Computed values

tetragonal Sr2La4Bi3O2 (I4/mmm); r2SCAN+rVV10; imaginary part of the interband dielectric function at 3 eV 12; imaginary part of the interband dielectric function at 5 eV 7.7
rhombohedral Y2Rh3Pt (R-3m); r²SCAN; imaginary part of the interband dielectric function at 0.5 eV 75; imaginary part of the interband dielectric function at 0.75 eV 58; imaginary part of the interband dielectric function at 1 eV 54; imaginary part of the interband dielectric function at 1.25 eV 44; imaginary part of the interband dielectric function at 1.5 eV 39; imaginary part of the interband dielectric function at 2 eV 26
cubic AgCr2Te4 (Fd-3m); r2SCAN+rVV10; imaginary part of the interband dielectric function at 0.5 eV 19; imaginary part of the interband dielectric function at 0.75 eV 14; imaginary part of the interband dielectric function at 1 eV 20; imaginary part of the interband dielectric function at 1.25 eV 6.4; imaginary part of the interband dielectric function at 1.5 eV 6.1; imaginary part of the interband dielectric function at 2 eV 7.8
orthorhombic Pd2B (Pnnm); r²SCAN; imaginary part of the interband dielectric function at 3 eV 13; imaginary part of the interband dielectric function at 5 eV 10
LiPaIr (P4/nmm); r²SCAN; imaginary part of the interband dielectric function at 0.5 eV 1.4; imaginary part of the interband dielectric function at 0.75 eV 19; imaginary part of the interband dielectric function at 1 eV 26; imaginary part of the interband dielectric function at 1.25 eV 22; imaginary part of the interband dielectric function at 1.5 eV 25; imaginary part of the interband dielectric function at 2 eV 13
monoclinic Sc6SnSb2Se3 (C2/m); r²SCAN; imaginary part of the interband dielectric function at 0.5 eV 8.2; imaginary part of the interband dielectric function at 0.75 eV 8.7; imaginary part of the interband dielectric function at 1 eV 9.1; imaginary part of the interband dielectric function at 1.25 eV 10; imaginary part of the interband dielectric function at 1.5 eV 11; imaginary part of the interband dielectric function at 2 eV 12
rhombohedral BaMg2Ag2Ga2 (R-3m); r²SCAN; imaginary part of the interband dielectric function at 3 eV 13; imaginary part of the interband dielectric function at 5 eV 3.6
orthorhombic BaLaZn10 (Pmmm); r²SCAN; imaginary part of the interband dielectric function at 0.5 eV 63; imaginary part of the interband dielectric function at 0.75 eV 46; imaginary part of the interband dielectric function at 1 eV 32; imaginary part of the interband dielectric function at 1.25 eV 34; imaginary part of the interband dielectric function at 1.5 eV 34; imaginary part of the interband dielectric function at 2 eV 32
orthorhombic MgInSn3 (Ama2); r²SCAN; imaginary part of the interband dielectric function at 0.5 eV 42; imaginary part of the interband dielectric function at 0.75 eV 41; imaginary part of the interband dielectric function at 1 eV 40; imaginary part of the interband dielectric function at 1.25 eV 43; imaginary part of the interband dielectric function at 1.5 eV 43; imaginary part of the interband dielectric function at 2 eV 36
Mg2Rh5B2Sb (P4/mbm); r²SCAN; imaginary part of the interband dielectric function at 0.5 eV 40; imaginary part of the interband dielectric function at 0.75 eV 31; imaginary part of the interband dielectric function at 1 eV 40; imaginary part of the interband dielectric function at 1.25 eV 26; imaginary part of the interband dielectric function at 1.5 eV 22; imaginary part of the interband dielectric function at 2 eV 19
tetragonal Hf3AuIn2 (P4/mmm); r²SCAN; imaginary part of the interband dielectric function at 3 eV 14; imaginary part of the interband dielectric function at 5 eV 12
orthorhombic Sr2BiTe (Cmcm); r2SCAN+rVV10; imaginary part of the interband dielectric function at 3 eV 7.6; imaginary part of the interband dielectric function at 5 eV 6.9